Within GGA-PBEsol, trigonal ordered Sc<sub>0.25</sub>In<sub>0.25</sub>Al<sub>0.5</sub>N (11-20) (No. 156) (8.3 Å thick layer) is found to have a surface energy σ of 1.50 J/m2.